1. Mg2HfCN4 (space group #164), temperature: 300: DFT (r2SCAN) isotopically pure average lattice thermal conductivity at 300 K (r2SCAN, BTE) 13.31 W/(m·K), Γ_4ph/Γ_total of heat-carrying phonons at 300 K (r2SCAN, BTE) 11.8 %, phonon mean free path at 50% cumulative lattice thermal conductivity at 300 K (BTE, r2SCAN) 16.1 nm
2. VSbO3 (space group R-3), temperature: 300: r2SCAN+rVV10 (remark: without scattering by spins) isotopically pure average lattice thermal conductivity at 300 K (r2SCAN, BTE) 17.62 W/(m·K)
3. Sn7Pt2Bi2Er9SmGe2SiO42 (space group #12), temperature: 300: DFT (r2SCAN) isotopically pure average lattice thermal conductivity at 300 K (r2SCAN, BTE) 2.17 W/(m·K), Γ_4ph/Γ_total of heat-carrying phonons at 300 K (r2SCAN, BTE) 12.4 %, phonon mean free path at 50% cumulative lattice thermal conductivity at 300 K (BTE, r2SCAN) 38.0 nm
4. Zn2SiS2 (space group #31), temperature: 300: DFT (r2SCAN) isotopically pure average lattice thermal conductivity at 300 K (r2SCAN, BTE) 16.68 W/(m·K), Γ_4ph/Γ_total of heat-carrying phonons at 300 K (r2SCAN, BTE) 14.3 %, phonon mean free path at 50% cumulative lattice thermal conductivity at 300 K (BTE, r2SCAN) 181.7 nm
5. PbP2N4 (space group #40), temperature: 300: DFT (r2SCAN) isotopically pure average lattice thermal conductivity at 300 K (r2SCAN, BTE) 13.52 W/(m·K), Γ_4ph/Γ_total of heat-carrying phonons at 300 K (r2SCAN, BTE) 7.9 %, phonon mean free path at 50% cumulative lattice thermal conductivity at 300 K (BTE, r2SCAN) 32.3 nm
6. Tm3O4F (space group #166), temperature: 300: DFT (r2SCAN) isotopically pure average lattice thermal conductivity at 300 K (r2SCAN, BTE) 3.29 W/(m·K), Γ_4ph/Γ_total of heat-carrying phonons at 300 K (r2SCAN, BTE) 15.0 %, phonon mean free path at 50% cumulative lattice thermal conductivity at 300 K (BTE, r2SCAN) 7.2 nm
7. intermetallic Cs2AlBi2 (space group #62), temperature: 300: r2SCAN+rVV10 isotopically pure average lattice thermal conductivity at 300 K (r2SCAN, BTE) 0.29 W/(m·K), Γ_4ph/Γ_total of heat-carrying phonons at 300 K (r2SCAN, BTE) 22.7 %, phonon mean free path at 50% cumulative lattice thermal conductivity at 300 K (BTE, r2SCAN) 15.3 nm
8. cesium palladium carbide (Cs2PdC2) (space group #164), temperature: 300: DFT (r2SCAN) isotopically pure average lattice thermal conductivity at 300 K (r2SCAN, BTE) 4.57 W/(m·K), Γ_4ph/Γ_total of heat-carrying phonons at 300 K (r2SCAN, BTE) 16.3 %, phonon mean free path at 50% cumulative lattice thermal conductivity at 300 K (BTE, r2SCAN) 13.8 nm
9. Be2Si9S20 (space group I-42m), temperature: 300: DFT (r2SCAN) isotopically pure average lattice thermal conductivity at 300 K (r2SCAN, BTE) 3.87 W/(m·K), Γ_4ph/Γ_total of heat-carrying phonons at 300 K (r2SCAN, BTE) 14.5 %, phonon mean free path at 50% cumulative lattice thermal conductivity at 300 K (BTE, r2SCAN) 22.5 nm